Within r2SCAN+rVV10, C4H2Cl2N4O3 (P21/c) is found to have an effective mass of electrons of 29.00 m₀.